Simulation summary

step in which adsorbed Ru(CH2CHCH2) and adsorbed O react to give adsorbed Ru(CH2CCH2) and adsorbed OH on Ru(0001) by optB88-vdW//rev-vdW-DF2 (remark: this method puts whole depositions too far uphill) -> reaction energy relative to isolated adsorbed species, without coadsorbate interactions 0.78 eV